Sc2In3 in P4/m, (110) surface, 10.0 Å film by v2-sregTM -> vacuum work function 3.54 eV
Al$_2$Ti$_2$GeO$_9$ in C2/m, #12, neutral interstitial O, 56 atoms per supercell by AK13 -> computed maximum gap around the Fermi energy 2.638 eV, computed ε(lowest unoccupied) − ε(highest occupied) 2.638 eV
Fe$_3$PtNi$_4$ in I4/mmm, #139 by LDA (VWN) -> D(E) averaged from about 0.4 eV below to about 0.4 eV above E$_F$ 0.932 states/eV per atom, electron spin polarization in an energy window around E$_F$ -54.61 %, largest local magnetic moment (spin contribution) 2.786 μ_B
Be2Zn3SSe4 in Cm, (010) surface, 7.6 Å film by r2SCAN -> computed bandgap 3.15 eV
In2Ga6Se7S in P3m1, neutral Se vacancy (site 3 of 7), 48-atom cell, from the pure elements by HSE06+D3(BJ) (remark: doubtful: it includes the strain energy of another functional's geometry) -> energy of formation 3.52 eV
Mg$_2$InBi in Pmmn, #59, In-site Hg, 1-in-8 replacement by HSE06 (remark: doubtful) -> energy of substitution -0.34 eV
kappa-Zr$_9$Mo$_4$O$_3$ by WC (remark: doubtful: it includes the strain energy of another functional's geometry) -> formation energy per atom -1.17 eV/atom
orthorhombic MnAl$_6$, Al-site In (site 1 of 3), 1-in-24 replacement by PET-OMat-S (machine-learned potential) -> energy of substitution 0.99 eV
ZrNbW$_2$N$_4$ in P$\bar{6}$m2, #187, (11$\bar{2}$0) surface, film 7.3 angstroms in thickness by PBEsol -> computed bandgap 0.00 eV
BaGa$_4$Al$_3$ in P4/mmm, #123, Al-site Zn (8-fold site), x_Zn = 4.17% by PBEsol -> D(E) averaged from about 0.4 eV below to about 0.4 eV above E$_F$ 0.289 states/eV per atom
RbSrSb in P4/nmm, #129 by LDA (remark: doubtful) -> harmonic average of the effective mass of holes over crystal directions 0.881 m0
BiRhBr6 in C2 by TM (remark: doubtful: it includes the strain energy of another functional's geometry) -> formation energy per atom -0.77 eV/atom